Computed values

Crystal, Theory, Remark, Result
double-layer CoNiSe4, r²SCAN+rVV10, -, kn 126.5 GPa/nm; shear stiffness 21.9 GPa/nm; vertical separation Δz from the lower layer's top atom to the upper layer's bottom atom 2.598 Å
double-layer Ta3SBr7, r²SCAN+rVV10, this method failed a lab check: normal stiffness, kn 53.4 GPa/nm
double-layer YSe3, r²SCAN+rVV10, -, kn 62.4 GPa/nm; shear stiffness 14.5 GPa/nm; vertical separation Δz from the lower layer's top atom to the upper layer's bottom atom 3.533 Å
double-layer MgCu3Cl2(OH)6, r²SCAN+rVV10, this method failed a lab check: normal stiffness, kn 144.6 GPa/nm
double-layer HgCdAsBr, r²SCAN+rVV10, this method failed a lab check: normal stiffness, kn 33.2 GPa/nm
double-layer GaTe, r²SCAN+rVV10, -, kn 29.1 GPa/nm; shear stiffness 15.5 GPa/nm; vertical separation Δz from the lower layer's top atom to the upper layer's bottom atom 2.245 Å
double-layer TiNI, r²SCAN+rVV10, this method failed a lab check: normal stiffness, kn 42.6 GPa/nm
double-layer Al2Te3, r²SCAN+rVV10, -, kn 37.6 GPa/nm; shear stiffness 8.9 GPa/nm; vertical separation Δz from the lower layer's top atom to the upper layer's bottom atom 2.913 Å
double-layer CdCl2, r²SCAN+rVV10, this method failed a lab check: normal stiffness, kn 40.8 GPa/nm
double-layer LiNH3I, r²SCAN+rVV10, this method failed a lab check: normal stiffness, kn 39.9 GPa/nm
double-layer NbNi2Te3, r²SCAN+rVV10, -, kn 55.3 GPa/nm; shear stiffness 14.6 GPa/nm; vertical separation Δz from the lower layer's top atom to the upper layer's bottom atom 3.117 Å